formula; case; theory; remark; TS bond length of the reacting Ru–O pair [Å]; TS bond length of the reacting Ru–C pair [Å]
methylated a-SiO2 (SiOCH model) with 2.8 Si-CH3 and 1.4 OH per nm²; "reaction Ru(acac)2(CO)2 → Ru(acac)2(CO)* + CO (Ru(acac)2(CO)2 = bis(acetylacetonato)dicarbonylruthenium) at a full inhibitor layer of acetic acid (bound by AcOH + OH* → C2H3O2* + H2O; 0.7 per nm²), 1.45 nm² supercell"; r2SCAN+rVV10; "one patch of a glass that a learned potential made; the slab may have a lower form"; 2.96; 3.11
wurtzite CoO(0001) with 5.7 bridging OH per nm² (a model of cobalt's native oxide); "reaction Ru(tmm)(CO)3 → Ru(tmm)(CO)2* + CO (Ru(tmm)(CO)3 = tricarbonyl(trimethylenemethane)ruthenium) at a full inhibitor layer of butylphosphonic acid (bound by BuPO3H2 → PC4H10O3* + H*; 2.8 per nm²), 1.40 nm² cell"; r2SCAN+rVV10; -; 2.82; 3.03